* Al₃B₂P₄Sb in R3m, #160: HSE electronic DOS in a window of about ±0.2 eV centered on the Fermi energy 0.121 states/eV per atom
* NbMo₇ intermetallic in Cmmm, #65: GGA-PBEsol electronic DOS in a window of about ±0.2 eV centered on the Fermi energy 0.578 states/eV per atom
* barium ruthenium arsenide (BaRuAs₂) in R-3m, #166: r²SCAN electronic DOS in a window of about ±0.2 eV centered on the Fermi energy 0.526 states/eV per atom, Drude plasma energy ħω_p averaged over directions 3.164 eV, ab-plane unscreened plasma frequency 3.688 eV, ω_p ∥ c 1.680 eV, ρ × λ (directional average) 21.77 10⁻¹⁶ Ω m², in-plane ρλ product 16.28 10⁻¹⁶ Ω m²
* AuIn₂ intermetallic in P4/nmm, #129: vdW-DF-C09 electronic DOS in a window of about ±0.2 eV centered on the Fermi energy 0.362 states/eV per atom